Crystal  Space group  Case  Functional  Calculated lowest direct band-gap energy E_dir [eV]
MgCd2STe2(010) slab  Imm2  6.6 Å slab  HISS  2.854
InGa5Se2S4  Cm  -  rVV10  0.603